1. added Au atom in a-HfO₂, charge +3, mean over cells' lowest sites: DFT-r2SCAN (remark: a learned potential made the glass) Bader charge of Au 1.15 e, total magnetization 0.0 μB